orthorhombic PbYCuS3 in Pnma, orthorhombic by DFT-r2SCAN -> RMS atomic displacement (Cu, a axis, 298 K) 0.103 Å, square root of the b-axis mean-square displacement of Cu at 298 K 0.122 Å, 298 K rms displacement ⟨u_c²⟩^(1/2) of copper atoms 0.127 Å, RMS atomic displacement (S, a axis, 298 K) 0.096 Å, square root of the b-axis mean-square displacement of S at 298 K 0.091 Å, 298 K rms displacement ⟨u_c²⟩^(1/2) of sulfur atoms 0.093 Å
antiperovskite Ca3BiN in Pm-3m, cubic, C_Bi by DFT-HSE06 -> (+/0) charge transition level above the VBM 0.01 eV, (+/0) charge transition level below the CBM 1.04 eV, (0/−) charge transition level above the VBM 0.30 eV, (0/−) charge transition level below the CBM 0.75 eV
tetragonal Mn2Co2RhPtAl2 in P-4m2, tetragonal by r2SCAN+SOC -> orbital magnetic moment of manganese with spins along c 0.023 μ_B, orbital magnetic moment of manganese with spins along the a axis 0.024 μ_B
monoclinic Li2CeScSe4 in P2/m, monoclinic by DFT-HSE06 -> computed Eg 2.22 eV
hexagonal CaZnSn in P63mc, hexagonal, neutral V_Sn, under tin-rich conditions by DFT-r2SCAN (remark: ends as Zn on Sn's site, 3.1 Å from a vacancy of Zn) -> formation enthalpy 1.71 eV
monoclinic KGdP4O12 in C2/c, monoclinic by r2SCAN+SOC -> anisotropy constant K 0.070 MJ/m³, magnetocrystalline anisotropy energy 0.10 meV per magnetic atom
a-Hf0.1818Si0.1818N0.1818O0.4545, Se_O, avg. over sites by DFT-HSE06 (remark: this method failed its lab check in oxides; a learned potential made the glass; the carrier often lies away from the defect) -> (0/−) charge transition level above the VBM 3.84 eV, (0/−) charge transition level below the CBM 0.55 eV
orthorhombic Ti2Cr in Cmcm, orthorhombic by r2SCAN+SOC -> Cr orbital moment for magnetization along [410] -0.016 μ_B, orbital magnetic moment of chromium with spins along c -0.016 μ_B
orthorhombic AuSH in Aem2, orthorhombic, Mössbauer hyperfine parameters of 197Au by r2SCAN+rVV10 -> Mössbauer quadrupole splitting of gold -5.25 mm/s, EFG Vzz (Au) -49.1 ×10²¹ V/m², Au quadrupolar asymmetry parameter ηQ 0.21
hexagonal WSe2(0001) on rhombohedral Bi2Te3(0001) by r2SCAN+rVV10 with HSE06 band edges -> VBO (WSe2 − Bi2Te3) 0.15 eV, CBO (WSe2 − Bi2Te3) 1.46 eV
tetragonal Mg5Au4Al4 in I4/m, tetragonal, Mössbauer hyperfine parameters of 197Au by DFT-r2SCAN -> Mössbauer quadrupole splitting of gold 0.40 mm/s, EFG Vzz (Au) 3.63 ×10²¹ V/m², Au quadrupolar asymmetry parameter ηQ 0.46
sillenite Bi12SiO20(110) on rock-salt LiF(100) by r2SCAN+rVV10 with HSE06 band edges (remark: this method missed its lab check) -> CBO (Bi12SiO20 − LiF) -5.68 eV
PbTe in I4/mmm by r2SCAN+rVV10 shifted to the HSE06 gap -> α at 589 nm (direct transitions only) 33 per μm
tetragonal Ti2MnGa in P4/mmm, tetragonal by r2SCAN+SOC -> anisotropy constant K -0.32 MJ/m³, magnetocrystalline anisotropy energy -0.12 meV per magnetic atom
orthorhombic VMoRuPt in Pmmm, orthorhombic by DFT-r2SCAN -> EFG Vzz (Pt) -5.43 ×10²¹ V/m², Pt quadrupolar asymmetry parameter ηQ 0.33
half-Heusler ScPtSb in F-43m, cubic, H_i by DD-RSH-CAM (remark: further charges may be stable) -> (+/−) charge transition level above the VBM 0.05 eV, (+/−) charge transition level below the CBM 0.70 eV
V2O5 in Cc by DFT-r2SCAN -> RMS atomic displacement (V, a axis, 298 K) 0.088 Å, square root of the b-axis mean-square displacement of V at 298 K 0.106 Å, 298 K rms displacement ⟨u_c²⟩^(1/2) of vanadium atoms 0.091 Å, RMS atomic displacement (O, a axis, 298 K) 0.125 Å, square root of the b-axis mean-square displacement of O at 298 K 0.125 Å, 298 K rms displacement ⟨u_c²⟩^(1/2) of oxygen atoms 0.126 Å
rhombohedral MgPdF6(01-12)/trigonal AlPO4(10-10) stack by r2SCAN+rVV10 -> interface separation energy 0.57 J/m2
Pm-3m K3AuO(100) on P4/nmm WO3(001) by r2SCAN+rVV10 -> interface separation energy 2.51 J/m2, shortest nearest-neighbor distance across the interface 1.93 Å
tetragonal SrYAu in P4/nmm, tetragonal, Mössbauer hyperfine parameters of 197Au by DFT-r2SCAN -> Mössbauer quadrupole splitting of gold -1.23 mm/s, EFG Vzz (Au) -11.6 ×10²¹ V/m², Au quadrupolar asymmetry parameter ηQ 0.00
cubic KEuIrH6 in F-43m, cubic, temp. 300 K by DFT-r2SCAN -> lattice thermal conductivity (kL) 6.1 W/m-K, κ_lat without phonon-isotope scattering 6.2 W/m-K, κL at 100 nm grain size 3.7 W/m-K, phononic thermal diffusivity 3.8 mm²/s, heat-capacity-weighted mean anharmonic linewidth relative to frequency (%) 1.7
rhombohedral SrNiPt2Ga4 in R-3m, rhombohedral by DFT-r2SCAN -> EFG Vzz (Pt) 3.25 ×10²¹ V/m², Pt quadrupolar asymmetry parameter ηQ 0.00
orthorhombic Ti3Fe4Ge2Si2 in Immm, orthorhombic by r2SCAN+SOC -> orbital magnetic moment of iron with spins along the a axis 0.062 μ_B, orbital magnetic moment of silicon with spins along the a axis -0.001 μ_B, orbital magnetic moment of iron with spins along c 0.057 μ_B, orbital magnetic moment of silicon with spins along c -0.003 μ_B
orthorhombic BaYCuTe3 in Cmcm, orthorhombic by GW (G0W0 from r2SCAN) -> computed minimum direct energy gap 1.85 eV, computed SOC-corrected band gap 1.35 eV, computed Eg^dir (with SOC) 1.68 eV
Ce2S3F in Ibam by DFT-HSE06 -> max. abs. magnetic moment per Ce atom (within atomic spheres) 0.96 μ_B
Ag2InAlO4 in P-3m1 by r2SCAN+SOC (remark: The undoped crystal's own electrons and holes change the coefficient by 10 μV/K or more up to 10¹⁸ per cm³ at 900 K, and the second set's often at heavier doping and lower temperature too. Those values hang on the gap, and on giving electrons and holes the same relaxation time. r2SCAN usually makes a gap too narrow. HSE06 gives these bands a gap of 2.03 eV) -> undoped conductivity σ along lattice vector a divided by scattering time τ at 600 K 0.00025 ×10¹⁸ per Ω m s, intrinsic σ/τ along c at 600 K 0.00032 ×10¹⁸ per Ω m s
rhombohedral CaPdF6(01-12) on trigonal GeO2(10-10) by r2SCAN+rVV10 with HSE06 band edges -> VBO (CaPdF6 − GeO2) -0.70 eV, CBO (CaPdF6 − GeO2) -1.70 eV
tetragonal Ca5AuGa2 in I4/mcm, tetragonal, Mössbauer hyperfine parameters of 197Au by DFT-r2SCAN -> Mössbauer quadrupole splitting of gold -0.88 mm/s, EFG Vzz (Au) -8.30 ×10²¹ V/m², Au quadrupolar asymmetry parameter ηQ 0.00
tetragonal SrPd2AuGe in P4/nmm, tetragonal by DFT-r2SCAN -> Pd quadrupolar asymmetry parameter ηQ 0.58
tetragonal Bi2O2Se(103) on tetragonal Ga2AsP(100) [zincblende (110)] by r2SCAN+rVV10 with HSE06 band edges -> CBO (Bi2O2Se − Ga2AsP) -1.70 eV
tetragonal Zr3Tc2Au in P4/mmm, tetragonal by DFT-r2SCAN -> Au quadrupolar coupling constant CQ (absolute value) 248 MHz, Au NQR frequency ν_NQR (highest line) 124 MHz
tetragonal ordered Hf0.25Zr0.75O2 in I-42m, tetragonal, Al_Zr, Wyckoff position 2b at (0, 0, 0.5), most favourable chemical potential limit for the defect by r2SCAN with HSE06 band edges -> E_form (EF at midgap) 0.53 eV